DFT results

Task: estimate the G0W0 from r2SCAN result for B2 F7 Rb1 (space group C2, monoclinic).
Answer: offset of the lowest direct bandgap above the fundamental bandgap in one-shot GW before excitonic corrections 0.00 eV

Q: What does G0W0 from r2SCAN give for Li2InGaSe4 (space group I-4)?
A: The offset of the lowest direct bandgap above the fundamental bandgap in one-shot GW before excitonic corrections is 0.00 eV.

Task: estimate the G0W0 from r2SCAN result for Be1 Nb1 O4 Rb1 (space group Pna21, orthorhombic).
Answer: offset of the lowest direct bandgap above the fundamental bandgap in one-shot GW before excitonic corrections 0.03 eV

Q: What does G0W0 from r2SCAN give for B2 Ba2 F14 Si1 (space group R3, rhombohedral)?
A: The offset of the lowest direct bandgap above the fundamental bandgap in one-shot GW before excitonic corrections is 0.01 eV.

Task: estimate the G0W0 from r2SCAN result for zircon-type YVO4.
Answer: offset of the lowest direct bandgap above the fundamental bandgap in one-shot GW before excitonic corrections 0.00 eV

Q: What does G0W0 from r2SCAN give for Ge1 Sc2 Se4 (space group Fd-3m, cubic)?
A: The offset of the lowest direct bandgap above the fundamental bandgap in one-shot GW before excitonic corrections is 0.04 eV.